Crystal; Symmetry; Theory; Remark; Formation energy [eV/atom]
Ti₄Fe; No. 87; vdW-DF-cx; doubtful: it includes the strain energy of another functional's geometry; -0.2
titanium trisulphide; No. 11; rev-vdW-DF2; -; -1.2